Computed values

When a free-standing (101) slab of polar orthorhombic (Pca21) Hf0.5Zr0.5O2 with 4 cation layers (bare faces, alternately stacked Hf and Zr planes, polar direction parallel to c) is calculated with r2SCAN+rVV10 (remark: not checked against measurements), the layer-resolved ECoN, cation layer 1 from the positive (P+) polar surface is 5.2, the layer-resolved ECoN, cation layer 2 from the positive (P+) polar surface is 6.6, the layer-resolved ECoN, cation layer 3 from the positive (P+) polar surface is 6.3 and the layer-resolved ECoN, cation layer 4 from the positive (P+) polar surface is 4.8.